DFT results

| compound | symmetry | method | result |
|---|---|---|---|
| Ca₂Si₃S | R3̄m | r²SCAN | cell volume per atom 22.2 Å3/atom |
| CuMgCdInSe4 | I-4 | DD-r²SCANH with spin-orbit coupling | theoretical energy gap 1.58 eV |
| Sr5P2O2 | Pbcm | r²SCAN | cell volume per atom 26.0 Å3/atom |
| Cu₂Ni₂O₅ | P2/c | r²SCAN+U | theoretical Eg^dir 0.80 eV |
| NaLi2Ti3H3F18 | P1 | HSE06 | theoretical Eg^dir 6.70 eV |
| TiTa₂V₂C₄As | P6₃/mmc | r²SCAN | bulk modulus K 249 GPa |
| Mg₃IrO₆ | R3 | HSE06 | theoretical Eg^dir 2.03 eV |
| AgFeO(SeO3) | P21/c | r²SCAN+U+rVV10 | theoretical energy gap 2.00 eV |
| CrAu5 | C2/m | r²SCAN | cell volume per atom 17.2 Å3/atom |
| La₂PdS₅ | Pbam | r²SCAN+rVV10 | magnetic moment per atom 0.00 μB/atom |
| Ru₂SiO₆ | P4₂/mnm | r²SCAN | magnetic moment per atom 0.00 μB/atom |
| CoNiPd₄Si₃ | Amm2 | PBEsol | ρ 8.93 g/cm3; energy relative to competing phases 103 meV per atom; N(EF) 0.54 per eV per atom |
| CoAg6Sn | P31m | r²SCAN | formation enthalpy 0.04 eV per atom |
| K2Ca2NClF2 | R-3m | DD-RSH-CAM | theoretical energy gap 4.14 eV |
| CHF₃ | R3m | optB86b-vdW | formation enthalpy -1.47 eV per atom |
| SrSnNbN₃ | Pcca | r²SCAN | ρ 5.77 g/cm3; energy relative to competing phases 9 meV per atom; cohesive energy Ec 5.19 eV per atom |